First-principles data

## amorphous In2O3, reaction In-O + H2O → In-OH + H-O of one molecule with one In-O bond, at one 2.02 Å bond picked for a low transition state, with the attacked In bonded to 6 O, and the leaving O to 3 In at angles of 98° and 138° to the bond
transition-state theory on r2SCAN+rVV10 results
remark: not checked against measurements; a learned potential made the glass; other bonds change too; may be several orders of magnitude too high; the search is unsure in glasses with a metal; rough, as the saddle's unstable mode wasn't resolved; the attacked bond doesn't fully break; no tunnelling or back reaction
base-10 logarithm of the unimolecular rate constant in s⁻¹ for reaction of the pre-reactive complex at 25 °C: 4.7
log10 of the number of reactions per bond per second at 25 °C when equilibrated with the gas at 1 bar: 2.5

## the gas-phase reaction Rh(cod)Cp → Rh(cyclo[CH2CH2CHCHCH2CHCHCH]) + CpH, cod: 1,5-cyclooctadiene
transition-state theory on ωB97M(2)//PBE0-D3(BJ) with Lindemann falloff results
remark: the same calculation in ωB97M-V missed its lab check on main-group rates; the saddle lies below the separated products; a ground state's spin is unsure
log₁₀ of the unimolecular rate constant k_uni (s⁻¹) at 300 °C in 100 Pa of N₂: -19.7

## hydrogenated amorphous silicon carbonitride (SiCN:H) with 39% H (modelled as Si36N22C28H54), reaction Si-N + CH3OH → Si-OCH3 + H-N of one molecule with one Si-N bond, at one 1.79 Å bond picked for a low product, with the attacked Si bonded to 4 N, and the leaving N to 3 Si at angles of 112° and 127° to the bond
transition-state theory on r2SCAN+rVV10 results
remark: not checked against measurements; the glass is a bond-switching model; may be several orders of magnitude too high; no tunnelling or back reaction
base-10 logarithm of the unimolecular rate constant in s⁻¹ for reaction of the pre-reactive complex at 25 °C: -52.2
log10 of the number of reactions per bond per second at 25 °C when equilibrated with the gas at 1 bar: -52.3

## gas-phase reaction CH2C(OH)CHCO → CH2CCCO + H2O
transition-state theory on CCSD(T)//PBE0-D3(BJ) with Lindemann falloff results
remark: the same calculation in ωB97M-V missed its lab check on main-group rates
log₁₀ of the unimolecular rate constant k_uni (s⁻¹) at 300 °C in 100 Pa of N₂: -11.2

## H diffusion into the Al/Sc-terminated Al₃Sc(111) surface, 1.1 H atoms/nm², from its most stable site up to 2.15 Å deep to that 2.15 to 4.3 Å deep, no tunneling
RPBE + harmonic transition-state theory on rescaled rev-vdW-DF2 geometries and vibrations results
remark: not checked against measurements
base-10 logarithm of the rate constant in s⁻¹ at 200 °C: 9.4
base-10 logarithm of the rate constant in s⁻¹ at 300 °C: 10.1
base-10 logarithm of the rate constant in s⁻¹ at 400 °C: 10.5

## H ingress at the Si-terminated (011) face of IrSi, axes b < a < c, the most weakly bound atom of an adsorbed layer of 10.2 H atoms/nm² (8 per cell), with the others left on the surface, from its most stable site up to 2.15 Å deep to that 2.15 to 4.3 Å deep, no tunneling
r2SCAN+rVV10 + harmonic transition-state theory on rescaled rev-vdW-DF2 geometries and vibrations results
remark: not checked against measurements; a whole plane shifted sideways, so it may depend on the slab's size
base-10 logarithm of the rate constant in s⁻¹ at 200 °C: 7.6
base-10 logarithm of the rate constant in s⁻¹ at 300 °C: 8.5
base-10 logarithm of the rate constant in s⁻¹ at 400 °C: 9.2

## organosilicate glass (SiCOH) with one methyl group to three Si (modelled as Si30C10O55H30), reaction Si-O + HF → Si-F + H-O of one molecule with one Si-O bond, at one 1.62 Å bond picked as typical, with the attacked Si bonded to 4 O, and the leaving O to 2 Si at an angle of 132° to the bond
transition-state theory on r2SCAN+rVV10 results
remark: not checked against measurements; the glass is a bond-switching model; may be several orders of magnitude too high; the highest of 2 saddles; no tunnelling or back reaction
base-10 logarithm of the unimolecular rate constant in s⁻¹ for reaction of the pre-reactive complex at 25 °C: -12.2
log10 of the number of reactions per bond per second at 25 °C when equilibrated with the gas at 1 bar: -12.2

## inward diffusion of N at the Ir(100) surface, 1.7 N atoms/nm², from its most stable site on the surface to that up to 2.15 Å deep
RPBE + harmonic transition-state theory on rescaled rev-vdW-DF2 geometries and vibrations results
remark: the real surface reconstructs, unlike this one; rough, as the saddle is mainly a motion of other atoms
base-10 logarithm of the rate constant in s⁻¹ at 200 °C: -13.3
base-10 logarithm of the rate constant in s⁻¹ at 300 °C: -8.8
base-10 logarithm of the rate constant in s⁻¹ at 400 °C: -5.6

## gas-phase reaction Al(dmap)I2 → Al(CH3N(CH2)CH3)I2 + CH3CHO, dmap: 1-dimethylamino-2-propoxide
transition-state theory on r2SCAN-D4//PBE0-D3(BJ) with Lindemann falloff results
remark: the same calculation in ωB97M-V missed its lab check on main-group rates; the saddle lies below the separated products
log₁₀ of the unimolecular rate constant k_uni (s⁻¹) at 300 °C in 100 Pa of N₂: -8.3

## gas-phase reaction Zn(C2H5)I → ZnHI + C2H4
transition-state theory on PBE0-D3(BJ) with Lindemann falloff results
remark: the same calculation in ωB97M-V missed its lab check on main-group rates
log₁₀ of the unimolecular rate constant k_uni (s⁻¹) at 300 °C in 100 Pa of N₂: -5.9

## Zn₂SiO₄ in the amorphous state, reaction Si-O + HF → Si-F + H-O of one molecule with one Si-O bond, at one 1.65 Å bond picked as typical, with the attacked Si bonded to 4 O, and the leaving O to 1 Si and 2 Zn at angles of 117° and 134° to the bond
transition-state theory on r2SCAN+rVV10 results
remark: not checked against measurements; a learned potential made the glass; other bonds change too; may be several orders of magnitude too high; the search is unsure in glasses with a metal; the highest of 3 saddles; includes the molecule's move from another atom, where it may react more easily; no tunnelling or back reaction
base-10 logarithm of the unimolecular rate constant in s⁻¹ for reaction of the pre-reactive complex at 25 °C: -5.3

## Na₂Si₂O₅ in the amorphous state, reaction Si-O + H2O → Si-OH + H-O of one molecule with one Si-O bond, at one 1.58 Å bond picked as typical, with the attacked Si bonded to 4 O, and the leaving O to 1 Si and 3 Na at angles of 92°, 108° and 132° to the bond
transition-state theory on r2SCAN+rVV10 results
remark: not checked against measurements; a learned potential made the glass; other bonds change too; the search is unsure in glasses with a metal; includes the molecule's move from another atom, where it may react more easily; the attacked bond doesn't fully break; no tunnelling or back reaction
base-10 logarithm of the unimolecular rate constant in s⁻¹ for reaction of the pre-reactive complex at 400 °C: 6.7
base-10 logarithm of the unimolecular rate constant in s⁻¹ for reaction of the pre-reactive complex at 900 °C: 9.3

## the gas-phase reaction AlH2(hfac) → Al(hfac) + H2, hfac: hexafluoroacetylacetonate
transition-state theory on ωB97M(2)//ωB97M-V with Lindemann falloff results
remark: the same calculation in ωB97M-V missed its lab check on main-group rates; the program warned about an electronic state
log₁₀ of the unimolecular rate constant k_uni (s⁻¹) at 300 °C in 100 Pa of N₂: -17.0

## gas-phase reaction Al(dmap)Cl2 → AlHCl2 + CH3N(CH3)CH2C(CH3)O, dmap: 1-dimethylamino-2-propoxide
transition-state theory on ωB97M(2)//PBE0-D3(BJ) with Lindemann falloff results
remark: the same calculation in ωB97M-V missed its lab check on main-group rates; the saddle lies below the separated products
log₁₀ of the unimolecular rate constant k_uni (s⁻¹) at 300 °C in 100 Pa of N₂: -9.6

## inward diffusion of N at the stepped Mo(321) surface, 1.8 N atoms/nm², from its most stable site up to 2.15 Å deep to that 2.15 to 4.3 Å deep
r2SCAN+rVV10 + harmonic transition-state theory on rescaled rev-vdW-DF2 geometries and vibrations results
base-10 logarithm of the rate constant in s⁻¹ at 200 °C: -1.9
base-10 logarithm of the rate constant in s⁻¹ at 300 °C: 0.7
base-10 logarithm of the rate constant in s⁻¹ at 400 °C: 2.5

## gas-phase reaction Al(CH3CH(CH2)CH3)I2 → AlHI2 + CH3C(CH2)CH3
transition-state theory on PBE0-D3(BJ) with Lindemann falloff results
remark: the same calculation in ωB97M-V missed its lab check on main-group rates; the saddle lies below the separated products
log₁₀ of the unimolecular rate constant k_uni (s⁻¹) at 300 °C in 100 Pa of N₂: 2.7